DFT results

| Crystal | Space group | System | measured | Method | Remark | Calculated E_gap [eV] |
|---|---|---|---|---|---|---|
| Hf3Ru3BiAsP | P-6, hexagonal | at 10 GPa | - | PBEsol | - | 0.00 |
| TaNbW2S8 | P-6m2, hexagonal | on the lattice of TaNbW2Se8 | - | WC | - | 0.00 |
| LaYV2O8 | I-4m2 | - | - | r2SCAN | - | 3.32 |
| half-Heusler TiPdSn | F-43m, cubic | - | - | GW (G0W0@PBE) | - | 0.59 |
| As2Se3 | - | sheet, +1.6% uniaxial strain along a shortest lattice vector | - | HSE06@PBE | - | 2.24 |
| Cs3SbAsBr9 | P3m1 | - | - | HSE06@PBE | - | 2.67 |
| La2ScAlO6 | P4/mmm | - | - | PBEsol | - | 2.85 |
| CdI2-type MgI2 | P-3m1, trigonal | -2% biaxial strain in the (0001) plane | - | LDA | - | 3.33 |
| WTi3C4 | R-3m | - | - | SCAN | - | 0.00 |
| SbVC2 | - | sheet, -1.2% biaxial strain in its plane | - | HSE06 | - | 0.90 |
| GeSi2O6 | C2, monoclinic | +1% biaxial strain in the (001) plane, other dimensions held | - | mBJ | - | 7.35 |
| Sc2Fe2N3Cl3 | P-6m2, hexagonal | - | - | r2SCAN | not the ground state | 0.00 |
| MoW2Se6 | - | sheet | - | HSE06@PBE | - | 2.09 |
| AlMoN2 | P-3m1, trigonal | at 6 GPa | - | PBE+SOC | - | 0.00 |
| h-BN | P63/mmc | -1% biaxial strain in the (0001) plane | unstrained BN (hexagonal, P63/mmc): band gap 6.4 eV (approximate) | HSE06@PBE | - | 4.89 |
| CsAu4Se3 | P4/mmm, tetragonal | - | - | LDA | - | 0.00 |